First-principles data

According to PBEsol, randomly placed Ru atoms on Si sites in Ru2Si (Pnma) (6.2 per 100 lattice sites, or 19% of the Si sites) has a typical nearest-neighbour Si–Si separation of 3.23 angstrom, a typical nearest-neighbor distance from Si to Ru of 2.42 angstrom and a typical nearest-neighbour Ru–Ru separation of 2.59 angstrom. According to PBEsol, amorphous solid Mo5Si3 (melt-quenched) (remark: a learned potential made the glass) has a typical distance from each Si atom to its closest Si neighbor of 2.55 angstrom, a typical nearest-neighbour distance from Si to Mo of 2.46 angstrom and a typical distance from each Mo atom to its closest Mo neighbor of 2.64 angstrom. At the PBEsol level, randomly placed Si vacancies in Mo3Si (Pm-3n) (12.0 per 100 lattice sites, or 48% of the Si sites) shows a typical nearest-neighbour Si–Si separation of 4.12 angstrom, a typical nearest-neighbor distance from Si to Mo of 2.67 angstrom and a typical nearest-neighbour Mo–Mo separation of 2.38 angstrom. According to PBEsol, randomly placed Si atoms on Co sites in Co (P6_3/mmc) (12.0 per 100 lattice sites, begun with parallel moments) has a typical nearest-neighbour Si–Si separation of 2.65 angstrom, a typical nearest-neighbor distance from Si to Co of 2.36 angstrom and a typical nearest-neighbour Co–Co separation of 2.41 angstrom.